[DD-r2SCAN] anatase TiO₂ in No. 141, V_Ti center, net magnetization 1 μB (q = -3), 0 μB (q = -4) (remark: one charge is never the lowest (negative U); from an extrapolated curve; such values missed their lab check): reorganization energy in charge state -3, from the optimized geometry of charge state -4 = 1.34 eV, HR factor, q = -3, starting at the q = -4 geometry = 28
[rev-vdW-DF2] reaction Rh(MeCp)(chd)* → Rh(cyclo[C(CH2)CHCHCHCH])(chd)* + H* on Rh(111) precovered with 1.3 (MeCp) per nm², 1.57 nm² cell, chd: 1,3-cyclohexadiene (remark: this method missed its lab check on clean surfaces' barriers; any barrier to entering the layer is left out): saddle-point energy with respect to the gaseous reactant = -0.60 eV
[harmonic transition-state theory on RPBE//rev-vdW-DF2] reaction Ti(CH3NCH2)(N(CH3)2)Cl2* → Ti(N(CH3)2)Cl2* + CH3NCH2* on Si/Ti-terminated Ti5Si3(0001) (remark: the program warned about an electronic state): log₁₀ of the forward rate constant kf (s⁻¹) at 200 °C = 12.1, log₁₀ of the forward rate constant kf (s⁻¹) at 300 °C = 12.2, log₁₀ of the forward rate constant kf (s⁻¹) at 400 °C = 12.3, log10 kb (s⁻¹ per site, unit coverages) at 300 °C = 3.1
[DFT-r2SCAN] hydrogen interstitial (H_i) in amorphous In-Sn oxide with In:Sn = 5:1, charge state -1, H forms a hydroxyl on an O with two In neighbours (2.21, 2.24 Å), nearest other O 1.83 Å from H (remark: a learned potential made the glass; this method's wavenumbers just missed their lab check): O-H stretching vibration wavenumber without anharmonic correction = 3366 cm⁻¹, length of the O–H bond = 0.983 angstrom, net charge on H by Bader partitioning = 0.59 e